DFT results

1. rhombohedral SnSb<sub>2</sub>Se<sub>2</sub>Te<sub>2</sub> (R3m, #160), aluminum-for-tin substitution (Al<sub>Sn</sub>), 1 in every 4 substituted: DFT (LDA) (remark: doubtful: it includes the strain energy of another functional's geometry) substitution energy -0.13 eV
2. MoVS3Se (P3m1), P substituting for Se, 1 in 4: vdW-DF2 density of states within about 0.4 eV of the Fermi level 0.436 states/eV per atom, spin polarisation near the Fermi level -27.54 %, largest spin moment on one atom 0.845 μB